Calculated properties

amorphous oxide with a metal composition of In:Ga:Zn = 1:3:2, O atom (bonded to 2 In and 2 Ga; 2.97 Å from the defect) (the lower in coupling of 2 such) at interstitial H (charge -1; as a hydroxyl; nearest metals Zn at 2.7 Å, Ga at 2.7 Å, Ga at 2.9 Å, In at 2.9 Å and Ga at 3.2 Å) | DFT (r2SCAN) (remark: such values missed their lab check; a learned potential made the glass; metals trap two of the electrons, and in HSE06 such forms are almost never as stable as charge +1) | ¹⁷O quadrupolar coupling constant C_Q: -1.25 MHz | quadrupole asymmetry parameter η: 0.74
amorphous oxide with a metal composition of In:Ga:Zn = 1:4:1, Ga atom (bonded to 4 O at 1.84 to 1.90 Å), melt-quench model no. 3, without defects | LAK on r²SCAN geometries (remark: such values missed their lab check; a learned potential made the glass) | C_Q(⁷¹Ga): 16.0 MHz
4H-SiC (P6_3mc, no. 186), fluorine–aluminum defect pair (F(i)–Al(Si)), hexagonal Si site, spin moment 1 μB in charge state -1 and 0 μB in charge state -2 | r²SCAN + one-dimensional multiphonon theory with HSE06 coupling (remark: one charge is never the lowest (negative U); the pair isn't bound at some charges; the carrier changes its orbital on the way; such values missed their lab check badly, and real capture can be far faster) | direct multiphonon electron capture cross-section at room temperature, charge state -1: 2.8e-19 cm²
HfZrO4 (Pc), La on Zr's site next to Sr on Hf's site, polar orthorhombic phase, Hf and Zr in alternate (001) planes, charge 0, spin 1/2, about C1 symmetry, nucleus: Zr with 7 O at 2.11 to 2.19 Å, 2.14 Å from the atom with the most spin | DD-PBE0 on HSE06 geometries (remark: the defect's images may have set the spin's place) | quadrupole interaction constant eQV_zz/h for zirconium-91: 9.92 MHz | local spin population from Voronoi analysis: -0.006 electrons